Calculated properties

Crystal  lab value  Method  Calculated band gap [eV]
cubic zirconia  band gap 5.8 eV (cubic fluorite, indirect)  LDA+SOC  3.28